Crystal & Space group & Case & Method & Remark & Result \\
\hline
AlH$_{3}$Cl_ads + MoO$_{2}$Cl_ads → MoHO$_{2}$Cl_ads + AlH$_{2}$Cl_ads over Mo(110) & - & - & optB88-vdW//rev-vdW-DF2 & this method puts whole depositions too far uphill; a bond is so stretched that an adsorbate may be little more than its pieces & reaction energy (each species adsorbed separately) -0.30 eV \\
O vacancy with 2 of its neighboring O swapped for 2 N, near the a-Al$_{2}$O$_{3}$/a-InGa$_{3}$Zn$_{2}$O$_{8}$ interface & - & a-Al$_{2}$O$_{3}$ side of interface 1, d = 0.7 Å & HISS & one site in one model; the same calculation in HSE06 missed its lab check & transition level above valence band of amorphous InGa3Zn2O8 (+3/+2) 2.24 eV \\
c-In$_{2}$O$_{3}$ & - & In vacancy, charge -2, spin 1/2, on the In site with 6 O at a mean 2.19 Å, about C1 symmetry, nucleus: In with 6 O at 2.11 to 2.24 Å, 2.23 Å from the atom with the most spin & PBEsol on HSE06 geometries & this charge is never the stable one; the isotropic part lacks core polarization & isotropic ¹¹⁵In hyperfine coupling a -124 MHz; axial ¹¹⁵In hyperfine coupling b (A∥ = a + 2b) 0.72 MHz \\
clean NiAl(110) & - & reaction [C6H6N]* + MoCl5 → Cl* + [C6H6N]MoCl4 at a full inhibitor layer of aniline (bound by aniline → C6H6N* + ½ H2; 4.3 per nm²), 0.92 nm² surface unit cell, gas-phase pressure of 10 Pa & transition-state theory on rev-vdW-DF2//r2SCAN+rVV10 & not checked against measurements; a lower path may exist; from a constrained structure, not a true saddle; other bonds change too; the adsorbed precursor is ionized, so this holds only at about one per cell; the top may be a constrained point on the way into the layer; with estimated vibrations & log10 of the net rate per site in s⁻¹, ignoring competing reactions (250 °C) -14.7; log10 of the net rate per site in s⁻¹, ignoring competing reactions (400 °C) -11.5; log10 of the net rate per site in s⁻¹, ignoring competing reactions (550 °C) -9.5 \\
N adatom on Rh(111) precovered with 7.0 Cl atoms per nm² & - & lateral cell area: 1.01 nm² & optB88-vdW//rev-vdW-DF2 & the same calculation in rev-vdW-DF2 missed its lab check on clean surfaces & formation energy (against NH3(g) and H2(g)) 1.34 eV; change in adsorption energy from the clean surface (positive if weaker) 0.97 eV \\
gas-phase dissociative ionization e⁻ + Ta(NtBu)F → Ta(NtBu) + F⁺ + 2 e⁻ & - & - & B2GP-PLYP-D3(BJ)//ωB97X-D3(BJ) & not checked against measurements & thermochemical threshold energy at 0 K 23.44 eV \\
Si$_{2}$Ti & Fddd, no. 70 & C54 structure, axes b < a < c, in compression along [001], other stresses relaxed & r²SCAN & past the first instability in r2SCAN & volume change (at 16% compressive strain) -5.4 %; volume change (at 16.6% compressive strain) -4.7 %; volume change (at 18% compressive strain) -2.7 % \\
the gas-phase dissociation PdO⁺ → Pd⁺ + O & - & - & ωB97M-V//ωB97X-D3(BJ) & not checked against measurements; includes a large, rough spin-orbit shift & dissociation energy at 0 K 1.53 eV \\
gas-phase dissociative electron attachment e⁻ + Ir(hfac) → Ir + hfac⁻ & - & hfac: hexafluoroacetylacetonato & ωB97M-V//ωB97X-D3(BJ) & not checked against measurements; includes a large, rough spin-orbit shift & thermochemical threshold energy at 0 K -0.65 eV \\
oxygen vacancy in TaN(001)/a-HfO$_{2}$/TaN(001) stack (+4.8 O/nm²) & - & amorphous HfO$_{2}$ region, 8.1 Å away from the last atomic plane of the electrode at interface 2, bonded to 3×Hf, 8.0×10¹³ cm⁻² & LAK & one site in one model; only metastable here; another charge is nearly as low & charge state at the electrode's Fermi level 0.00 e; number of Bader electrons that the electrode gains from the defect -0.05 \\
gaseous GeMe(vinyl) & - & name: methyl(vinyl)germanium & PBE0-D3(BJ)//ωB97X-D3(BJ) & not checked against measurements & vertical ionization energy 8.17 eV; adiabatic ionization energy 7.71 eV; vertical electron affinity 0.66 eV; adiabatic electron affinity 0.83 eV; anion vertical detachment energy 0.91 eV \\
gaseous CHF2O & - & name: difluoromethoxy radical & ωB97M-V//ωB97X-D3(BJ) & - & change in the cation's energy on relaxing from the neutral's geometry (the cation is rearranged) -5.93 eV; change in the anion's energy on relaxing from the neutral's geometry -0.61 eV \\
a-HfO$_{2}$ (6.7 OH/nm²) & - & MoO2Cl2 adsorbed on a full inhibitor layer of butylphosphonic acid (bound by BuPO3H2 + OH* → PC4H10O3* + H2O; 3.3 per nm²), less one molecule per cell,, slab cell with a surface area of 1.19 nm² & rev-vdW-DF2//r2SCAN+rVV10 & not checked against measurements; one patch of a glass that a learned potential made & molecular adsorption energy (negative if bound) -0.83 eV \\
the aqueous cleavage of the Si-O bond of Si(OH)3-OTi(OH)3 (a cluster model of a silicate of Ti) by H3PO4 & - & 3 further explicit waters, etchant at 1 mol/L, an alternative to the lowest path found, associative path & ωB97M-V/C-PCM//B3LYP-D4 & this method missed its lab check; the metal has fewer neighbors than in many solids, so may react far more easily than its film; the metal may hold too few waters; forms with a further bridge, which can be much lower, were left out & Gibbs energy barrier at 25 °C (largest rise from the reactants or any minimum reached first) 76.0 kJ/mol \\
P + Tc system (two neutral atoms in free space) & - & zero of energy at infinitely separated atoms, lowest electronic state obtained & scalar-relativistic MP2 & not checked against measurements & interaction energy (1.1 Å apart) 62.61 eV; interaction energy (1.2 Å apart) 38.13 eV; interaction energy (1.3 Å apart) 23.08 eV; interaction energy (1.4 Å apart) 13.01 eV; interaction energy (1.5 Å apart) 6.282 eV; interaction energy (1.6 Å apart) 2.008 eV \\
polar orthorhombic (Pca21) ZrO2 with Sr on 6.25% of the cation sites and Mo on 6.25% of the cation sites & - & stress-free, one quasi-random Zr28Sr2Mo2O64 cell, single domain, axis 1 the long one and 3 along the polarization as counted from fluorite & r2SCAN+rVV10 & not checked against measurements; uncertain, as one strain is very soft; functionals disagree widely & piezoelectric constant d33 -5.5 pm/V \\